Simulation summary

Within DFT-r2SCAN, a neutral N vacancy (next to 6 W) in VW2N3 [Amm2] (30-atom cell) is found to have a N(E) within ~0.4 eV of E$_{F}$ of 0.370 states/eV per atom. A Pb-for-In substitution (PbIn) in InBP$_{2}$ [R3m, No. 160] (1/7 substitution) was studied in DFT-PBE, where its N(E) within ~0.4 eV of E$_{F}$ equals 0.170 states/eV per atom. Ba2SrCaNb4O12 [I4/mmm] was studied in MS2 (remark: doubtful: it includes the strain energy of another functional's geometry), where its mixing energy relative to BaSrNb$_{2}$O$_{6}$ and BaCaNb$_{2}$O$_{6}$ in the P4/mmm structure equals 0.544 meV atom⁻¹. Within DFT-PBE, a Mg-for-Al substitution (MgAl) in AlGaPSb [R3m, No. 160] (1/7 substitution) is found to have a unit cell dimension a of 4.117 Å, a c-axis lattice parameter of 20.63 Å, an average distance from the dopant site to its 4 nearest neighbors of 2.643 Å and a ΔV$_{atom}$/V$_{atom}$ of 0.554 %. A sheet of HfSSe [P3m1] (1 layer) was studied in PBE+D3(BJ), where its mean NN distance equals 2.588 Å, its height difference Δz between the highest and lowest atoms equals 3.035 Å and its unit cell dimension a equals 3.676 Å. A neutral missing Ge atom (VGe) (site 4 of 15) in SnGe$_{15}$ [P3m1, No. 156] (48-atom supercell) was studied in AM05 (remark: doubtful), where its net μ$_{spin}$ per cell equals 0.151 μ_B and its maximum site-projected spin moment equals 0.018 μ_B. Within PET-OMAD-S (machine-learned potential), Nb3BC [Pmc21] is found to have a V/N of 12.0 Å³ per atom. Within rSCAN, a neutral missing Al atom (VAl) (site 2 of 6) in Al$_{2}$PAs [Pm, No. 6] (24-atom supercell) (remark: doubtful: the cell, or its vacuum, may be too small for this result) is found to have a net μ$_{spin}$ per cell of 1 μ_B and a maximum site-projected spin moment of 0.184 μ_B. Within PBE+D3(BJ), an As-for-S substitution (AsS) (next to 1 Mo and 2 Ti) in TaMo$_{2}$TiS$_{8}$ [Pmm2, No. 25] (1/32 substitution) is found to have a substitution energy of 2.00 eV. Within DFT-r2SCAN, an ultrathin sheet of α-lead(II) oxide [P4/nmm, No. 129] (1 monolayer) (remark: doubtful: it includes the strain energy of another functional's geometry) is found to have a formation energy per atom of -1.30 eV/atom. Within DFT-PBEsol, an As-for-S substitution (AsS) (site 1 of 2) in GaInS$_{3}$ [R32, No. 155] (1/18 substitution) (remark: doubtful: the moment doesn't fit the electron count, so bands are partly filled on this k-mesh) is found to have a net μ$_{spin}$ per cell of 1.125 μ_B and a maximum site-projected spin moment of 0.233 μ_B. Li substituting for La in fcc La [Fm-3m] (1 in 27) was studied in WC (remark: doubtful: it includes the strain energy of another functional's geometry), where its substitution energy equals 0.49 eV. MgCuS$_{2}$ [C2/m, No. 12] was studied in MACE-MPA-0 (machine-learned potential), where its formation energy per atom equals -0.69 eV/atom. Within DFT-PBEsol, nickel carbide [R-3c, No. 167] is found to have a V/N of 9.5 Å³ per atom. Within EAM (force field), PdPt$_{4}$ [C2/m, No. 12] (remark: without LO-TO splitting) is found to have a highest Γ-point phonon frequency of 183 cm⁻¹. Within PBE+D3(BJ), an ultrathin sheet of Bi$_{2}$Sb$_{2}$SeTe$_{5}$ [Pm, No. 6] (1 monolayer) is found to have a formation energy per atom of -0.12 eV/atom. Within DFT-PBEsol, an AlGaNP(11-20) slab [R3m, No. 160] (6.9 Å thick) is found to have an E$_{vac}$ − E$_{VBM}$ of 4.83 eV. Within DFT-PBE, phenacite-type germanium nitride is found to have a max. Γ phonon freq. (computed cell) of 867.1 cm⁻¹. A C-for-N substitution (CN) (site 4 of 4) in ZnMgSi$_{2}$N$_{4}$ [P2$_{1}$, No. 4] (12.5% C-doped) was studied in DFT-PBEsol, where its net μ$_{spin}$ per cell equals 1 μ_B and its maximum site-projected spin moment equals 0.209 μ_B. Within DFT-r2SCAN, Se substituting for I (4-fold site) in BaI2 [P-62m] (16.7% Se) is found to have a net μ$_{spin}$ per cell of 1 μ_B and a maximum site-projected spin moment of 0.377 μ_B. Within DFT-r2SCAN, tetragonal Al3CoCuIr [P4mm] is found to have a N(E) within ~0.4 eV of E$_{F}$ of 0.229 states/eV per atom, a spin polarization ratio near the Fermi energy of 1.98 % and a maximum site-projected spin moment of 0.749 μ_B. Within DFT-PBEsol, a C-for-N substitution (CN) (next to 3 Al and 1 In) in Al$_{3}$GaIn$_{2}$N$_{6}$ [Cm, No. 8] (1/18 substitution) is found to have a unit cell dimension a of 12.00 Å, a unit-cell parameter b of 3.264 Å, a c-axis lattice parameter of 7.740 Å, an average distance from the dopant site to its 4 nearest neighbors of 2.025 Å and a ΔV$_{atom}$/V$_{atom}$ of 0.885 %. Within vdW-DF, an ultrathin sheet of chromium(III) chloride [C2/m, No. 12] (layer count 2) (remark: doubtful) is found to have a hole effective mass m$_{h}$* harmonically averaged over directions of 2.525 m₀. a Ta$_{2}$HfO$_{6}$(100) slab [I4/mmm, No. 139] (7.1 Å thick) was studied in MACE-MPA-0 (machine-learned potential), where its E$_{surf}$ equals 0.67 J/m2.